Computed values

Task: estimate the GGA-PBEsol result for a two-dimensional structure of Sn2HfTe3S2Se (remark: doubtful: it includes the strain energy of another functional's geometry).
Answer: ΔE_mix vs. isostructural 2D HfSn2S5Se and 2D HfSn2Te5Se 15.63 meV/atom